Simulation summary

Compound	Symmetry	System	Theory	Remark	Result
Ti2As3S	P4mm	-	r²SCAN	-	orientationally averaged unscreened plasma frequency 3.823 eV; free-carrier plasma energy in the ab plane 4.628 eV; Drude plasma energy ħω_p along the c axis 1.012 eV; direction-averaged ρλ 24.05 10⁻¹⁶ Ω m²; in-plane ρ0 × λ (⊥ c) 16.71 10⁻¹⁶ Ω m²; ρ0λ along c 196.4 10⁻¹⁶ Ω m²
Bi2 La5 Lu1 O6	#8	-	PBEsol	doubtful: the gap is so narrow that the bands may be inverted	harmonic average of the effective mass of holes over crystal directions 0.327 m_e
BaBiBO4	C2/m	-	r2SCAN+D3(BJ)-ATM	-	lowest optical phonon frequency at Γ (imaginary shown as negative) 49.01 1/cm; mean clamped-ion dielectric constant 3.857; long-wavelength refractive index n∞ averaged over polarisation directions 1.964
H6 Rb2 Sn1	#225	at the lattice parameters of K2SnH6	HSE06	-	calculated smallest valence-to-conduction band gap at the same k-point 2.923 eV
As1 Ga1 In1 P1	#156	(10-10) plane strained biaxially by +1.6%	PET-OMAD-S (machine-learned potential)	-	lowest optical phonon frequency at Γ (imaginary shown as negative) 32.30 1/cm
Al3 In1 N4	#160	-	WC	-	calculated band gap Eg 1.44 eV
Na3 S4 Ta1	#215	-	SOGGA	doubtful	electron effective mass m* 2.21 m_e
Ag2 F6 Pd1	#162	-	evGW0@r2SCAN	-	calculated smallest valence-to-conduction band gap at the same k-point 2.733 eV
CrB-type CaSi	#63	-3% uniaxial deformation along [100]	SevenNet-0 (machine-learned potential)	-	energy relative to the unstrained structure 4.348 meV per atom; uniaxial stress (tension positive) -1.884 GPa
Ge1 Ru1	#191	-	r²SCAN	-	crystal density 8.714 g/cm^3; avg. NN distance rNN 2.543 Å; a-axis length 5.392 Å; c 3.944 Å; average distance from the Ru site to its 10 nearest neighbors 2.623 Å
NiMgZn5	P4/mmm	-	MACE-MPA-0 (machine-learned potential)	-	lowest optical phonon frequency at Γ (imaginary shown as negative) 67.06 1/cm
Co1 Si1	#62	-	SG4	-	volume per atom 11.2 Å³/atom